Computed values

Crystal  Method  Result
O2 on Ag(111), bare  the mean of r2SCAN and BEEF-vdW  E<sub>a</sub> for O<sub>2</sub> dissociation 0.90 eV; O<sub>2</sub> dissociative chemisorption energy -0.474 eV; surface work function φ prior to O<sub>2</sub> adsorption 4.55 eV
O<sub>2</sub> on a one-atom-thick Cd overlayer on Re(0001) (strained by +6%, O adatoms at 1/4 ML)  PET-MAD (a learned potential)  E<sub>a</sub> for O<sub>2</sub> dissociation 0.00 eV; O<sub>2</sub> dissociative chemisorption energy -3.20 eV
O<sub>2</sub> on Os(0001) with 3/4 ML O*  the mean of r2SCAN and BEEF-vdW  E<sub>a</sub> for O<sub>2</sub> dissociation 0.52 eV; O<sub>2</sub> dissociative chemisorption energy -2.37 eV
O<sub>2</sub> on a one-atom-thick Zn overlayer on Ru(0001) (strained by -4.5%, O adatoms at 1/4 ML)  PET-MAD (a learned potential)  E<sub>a</sub> for O<sub>2</sub> dissociation 0.00 eV; O<sub>2</sub> dissociative chemisorption energy -6.41 eV
O2 on a monolayer of Pd on Pt(111), bare  PET-MAD (a learned potential)  E<sub>a</sub> for O<sub>2</sub> dissociation 0.00 eV; O<sub>2</sub> dissociative chemisorption energy -4.54 eV
O2 on Ir(111), with oxygen at 1/4 ML  r2SCAN (VASP)  E<sub>a</sub> for O<sub>2</sub> dissociation 0.00 eV; O<sub>2</sub> dissociative chemisorption energy -2.70 eV; surface work function φ prior to O<sub>2</sub> adsorption 5.87 eV
O<sub>2</sub> on a one-atom-thick Zn overlayer on Re(0001) (strained by -3.5%, O adatoms at 1/4 ML)  the mean of r2SCAN and BEEF-vdW  E<sub>a</sub> for O<sub>2</sub> dissociation 0.00 eV; O<sub>2</sub> dissociative chemisorption energy -3.49 eV; surface work function φ prior to O<sub>2</sub> adsorption 5.73 eV
O<sub>2</sub> on W(110) with 3/4 ML O*  the mean of r2SCAN and BEEF-vdW  E<sub>a</sub> for O<sub>2</sub> dissociation 0.00 eV; O<sub>2</sub> dissociative chemisorption energy -7.14 eV; surface work function φ prior to O<sub>2</sub> adsorption 5.97 eV
O2 on Pt(111), bare  BEEF-vdW (Quantum ESPRESSO, free layers: 2, k points: 12, layers: 4)  E<sub>a</sub> for O<sub>2</sub> dissociation 0.00 eV; O<sub>2</sub> dissociative chemisorption energy -1.79 eV; surface work function φ prior to O<sub>2</sub> adsorption 5.84 eV